DFT results

We ran r²SCAN+rVV10 on La2TeI2 in P-3m1 and found that its difference between the maximum and minimum plasma frequencies is 2.87 eV.
When RuMg3Y3Cl in P4/nmm is calculated with r²SCAN+rVV10, the difference between the maximum and minimum plasma frequencies is 3.18 eV.
We ran r²SCAN+rVV10 on Zr2BCl2 in P-3m1 and found that its difference between the maximum and minimum plasma frequencies is 4.16 eV.
We ran r²SCAN+rVV10 on Ni7Sr3Si4 in P6_3/mmc and found that its difference between the maximum and minimum plasma frequencies is 5.87 eV.